## InGa$_2$Al$_3$P$_6$ (#156), neutral vacant gallium site (Va$_\text{Ga}$) (site 2 of 2), supercell size: 48 atoms
GGA-PBEsol results
remark: doubtful: the moment doesn't fit the electron count, so bands are partly filled on this k-mesh
net spin moment of the cell: 1.122 μB
largest spin moment on one atom: 0.274 μB

## copper trifluoride (CuF$_3$), neutral vacant fluorine site (Va$_\text{F}$) in a sheet, supercell size: 32 atoms
GGA-PBEsol results
remark: doubtful: two programs disagree under PBEsol
net spin moment of the cell: 15 μB
largest spin moment on one atom: 1.098 μB

## FePt$_4$Pd$_4$ (#139), neutral carbon in an interstitial position (C$_\text{i}$), supercell size: 27 atoms
MS1 results
remark: doubtful
net spin moment of the cell: 16.74 μB

## AsNbO$_4$ (#4), germanium replacing arsenic (Ge$_\text{As}$), 1-in-4 replacement
HLE16 results
net spin moment of the cell: 1.001 μB
largest spin moment on one atom: 0.437 μB

## MoIn2SbO8 (Cmmm), neutral O vacancy (next to 2 In and 1 Sb), 24-atom cell
r2SCAN meta-GGA results
remark: not the ground state
net spin moment of the cell: 2 μB
largest spin moment on one atom: 0.559 μB

## Ba$_2$LaNbO$_6$ (#14), neutral niobium-on-lanthanum antisite (Nb$_\text{La}$), supercell size: 40 atoms
GGA-PBEsol results
remark: doubtful: the moment doesn't fit the electron count, so bands are partly filled on this k-mesh
net spin moment of the cell: 0.806 μB
largest spin moment on one atom: 0.255 μB

## Rb2GeF6 (P63mc), neutral Rb interstitial, 36-atom cell
GAM results
remark: doubtful
net spin moment of the cell: 0.440 μB
largest spin moment on one atom: 0.205 μB

## InGa$_4$AsSb$_4$ (#8), neutral vacant gallium site (Va$_\text{Ga}$) (site 2 of 4), supercell size: 30 atoms
PBEsol0 results
remark: doubtful
net spin moment of the cell: 1 μB